Simulation summary

With PBEsol on rescaled r²SCAN geometries, we obtain for Br trapped at a vacancy of Al in TiAl in P4/mmm (remark: not checked against measurements; run without spin, though r2SCAN would give the crystal moments) a common logarithm of the vacancy content per matrix atom that puts half of the Br in Br–vacancy complexes at 100 °C of -60.2, a common logarithm of the vacancy content per matrix atom that puts half of the Br in Br–vacancy complexes at 400 °C of -34.1 and a common logarithm of the vacancy content per matrix atom that puts half of the Br in Br–vacancy complexes at 800 °C of -22.0.
With RPBE on rescaled r²SCAN geometries, we obtain for Br trapped at a vacancy of V in VSi2 in P6222 (remark: not checked against measurements; the lowest interstitial has a host atom off its site, which may take a high barrier to reach; in the undisturbed crystal it would dissolve less, bind to vacancies much more strongly and perhaps move faster) a common logarithm of the vacancy content per matrix atom that puts half of the Br in Br–vacancy complexes at 100 °C of -51.8, a common logarithm of the vacancy content per matrix atom that puts half of the Br in Br–vacancy complexes at 400 °C of -28.9 and a common logarithm of the vacancy content per matrix atom that puts half of the Br in Br–vacancy complexes at 800 °C of -18.3.
Calculations on Br at a vacancy trap on the Au sublattice of purple gold in Fm-3m with RPBE on rescaled r²SCAN geometries (remark: not checked against measurements; the lowest interstitial has a host atom off its site, which may take a high barrier to reach; in the undisturbed crystal it would dissolve less, bind to vacancies much more strongly and perhaps move faster) yield a common logarithm of the vacancy content per matrix atom that puts half of the Br in Br–vacancy complexes at 100 °C of -35.8, a common logarithm of the vacancy content per matrix atom that puts half of the Br in Br–vacancy complexes at 400 °C of -20.0 and a common logarithm of the vacancy content per matrix atom that puts half of the Br in Br–vacancy complexes at 800 °C of -12.6.